compound & case & theory & remark & result \\
\hline
baddeleyite-type HfO$_2$ & Ti$_\text{Hf}$-N$_\text{O}$ pair, charge +2, spin 1/2, on the O site with 3 Hf at a mean 2.08 Å, about C1 symmetry, nucleus: O with 3 Hf at 2.04 to 2.12 Å, 2.8 Å from the atom with the most spin & HSE06 hybrid DFT & - & isotropic ¹⁷O hyperfine coupling a -5.46 MHz; axial ¹⁷O hyperfine coupling b (A∥ = a + 2b) -3.00 MHz; quadrupole coupling eQVzz/h of ¹⁷O -0.90 MHz; field-gradient asymmetry η 0.48; net spin on the atom (in its Voronoi cell) 0.016 electrons; net s spin on the atom (in its PAW sphere) 0.001 electrons \\
N$_2$H$_4$* decomposition to 2 NH$_2$* on the acetylacetonate-covered Mo(110) surface (2.3 ligands/nm²) & 1.75 nm² cell, acac: acetylacetonate & RPBE//rev-vdW-DF2 & the layer has a lower arrangement that the search missed; any barrier to entering the layer is left out & energy of the transition state relative to the gas-phase reactant -0.16 eV \\